intermetallic CoAl5 (I4/mcm, tetragonal) by r2SCAN, from the Fermi surface → average plasma frequency 2.64 eV
intermetallic PdAl2 (Fm-3m, cubic) by r2SCAN, from the Fermi surface → average plasma frequency 8.55 eV
TiMnIr2 (P4/mmm) by r2SCAN, from the Fermi surface → average plasma frequency 4.01 eV
G-phase Mg6Ni16Si7 by r2SCAN, from the Fermi surface → average plasma frequency 2.37 eV
intermetallic YNiAl (P-62m, hexagonal) by r2SCAN, from the Fermi surface → average plasma frequency 4.02 eV
lithium titanium nitride (LiTi4N5) (I4/m, tetragonal) by r2SCAN, from the Fermi surface → average plasma frequency 4.67 eV
Mg2TiRh3 (Cmmm) by r2SCAN, from the Fermi surface → average plasma frequency 4.42 eV
intermetallic PrCoAl4 (Pmma, orthorhombic) by r2SCAN, from the Fermi surface → average plasma frequency 1.93 eV
intermetallic Fe7Al12 (P-1, triclinic) by r2SCAN, from the Fermi surface → average plasma frequency 1.60 eV
intermetallic Ho2NiIn (P4/mmm, tetragonal) by r2SCAN, from the Fermi surface → average plasma frequency 4.94 eV
NiCuAl (Cmcm) by r2SCAN, from the Fermi surface → average plasma frequency 6.04 eV
intermetallic Rh5Ga2Al (Pbam, orthorhombic) by r2SCAN, from the Fermi surface → average plasma frequency 2.78 eV